Calculated properties

cubic BaSrSn [F-43m], temperature: 300; r2SCAN meta-GGA; κ_L along c at 300 K (r2SCAN-BTE) 2.15 W/m·K
tetragonal SiTe2 [I-42d], temperature: 300; r2SCAN meta-GGA; κ_L along c at 300 K (r2SCAN-BTE) 3.62 W/m·K
GaAl4N5 [R3m], temperature: 300, grain: 20; r2SCAN meta-GGA; κ_L along c at 300 K (r2SCAN-BTE) 58.63 W/m·K
chalcopyrite ZnGeAs2 [I-42d], temperature: 300; r²SCAN+rVV10; κ_L along c at 300 K (r2SCAN-BTE) 21.14 W/m·K; isotope effect P = κ_pure/κ_nat − 1 on the lattice thermal conductivity at 300 K in vdW-corrected r2SCAN 2.9 % [experiment: thermal conductivity 0.11 W/(cm K) (300 K)]
tetragonal GaGe2Si4As [I-42m], temperature: 300; r2SCAN meta-GGA; κ_L along c at 300 K (r2SCAN-BTE) 80.39 W/m·K; r2SCAN isotope effect P = (κ_pure − κ_nat)/κ_nat on the lattice thermal conductivity at 300 K 22.2 %
rhombohedral Cu3HfTe3I [R3m], temperature: 300; r²SCAN+rVV10; κ_L along c at 300 K (r2SCAN-BTE) 1.38 W/m·K
tetragonal B2AsP [I-42d], temperature: 300; r2SCAN meta-GGA; κ_L along c at 300 K (r2SCAN-BTE) 258.02 W/m·K
trigonal ordered KAl2Ge0.5Si0.5As [P3m1], temperature: 300; r²SCAN+rVV10; κ_L along c at 300 K (r2SCAN-BTE) 1.93 W/m·K